H-covered 4H-SiC(11-20), neutral O atom on C's site, 1.07 nm² cell; HSE06-D3(BJ)//r²SCAN+rVV10 (remark: r2SCAN+rVV10 missed its lab check; includes a rearrangement of the surface; other bonds change too; the dopant has lost some of that site's bonds); E(top layer) − E(layer 5), negative if segregation is favourable: -1.07 eV; segregation energy from the fifth atomic layer to the second atomic layer (negative if favourable): -0.60 eV
H-covered 4H-SiC(11-20), neutral As atom on Si's site, 1.07 nm² cell; RPBE//r²SCAN+rVV10 (remark: r2SCAN+rVV10 missed its lab check); E(top layer) − E(layer 5), negative if segregation is favourable: -0.83 eV; segregation energy from the fifth atomic layer to the second atomic layer (negative if favourable): 0.07 eV; segregation energy, L5 → L3, negative if favored: 0.02 eV; segregation energy from the fifth atomic layer to the fourth atomic layer (negative if favourable): 0.00 eV; segregation energy from the fifth atomic layer to the top atomic layer, with that site's H gone to the gas as ½ H2 (negative if favourable): -2.56 eV